DFT results

Formula, Symmetry, System, Functional, "Distance from In to its nearest atom (at the core, charge -1) [Å]", "Löwdin charge of In (at the core, charge -1) [e]", Distance of its best site from the core's centre (charge -1) [Å], Excess Voronoi volume of its best site in the clean core (charge -1) [%]
C1 Si1, F-43m, "indium on the silicon sublattice at the C-core 90° Shockley partial dislocation, Burgers vector 1/6⟨112⟩, line along ⟨110⟩, glide plane (111), core structure: glide set, with the double-period reconstruction, one defect per 12.3 Å of line", r²SCAN, 2.15, 0.69, 3.6, 6.6